DFT results

clean MgO(100) surface, surface Mg atom (bonded to 5 O, and to F of the adsorbate; 0.1 Å above the adsorbate-free surface's top heavy atom; one of 4 alike) beside intact adsorbed WF6, adsorbed at an areal density of 0.71/nm² by r2SCAN+rVV10 (remark: a bond of the surface opens) → d_min(Mg–O) 2.01 Å, longest Mg–O bond length 2.28 Å, distance from surface Mg to the bonded F atom of the adsorbate 2.06 Å